Computed values

Within PBEsol, HfZrPd₂Cu₂Al₂ in P-4m2 is found to have a bulk modulus of 157 GPa. Within HSE06, MgRh₂NiC in P4/mmm is found to have an energy of formation of -0.4 eV per atom. Within r2SCAN, Zr₃TiO in Pm-3m is found to have a volume of 18 Å³ per atom. SnS₂ in R-3m (+1.6% biaxial strain parallel to (0001), zero out-of-plane strain) was studied in r2SCAN+D3(BJ), where its energy relative to the unstrained cell equals 6.056 meV/atom and its mean in-plane stress, positive in tension equals 2.536 GPa.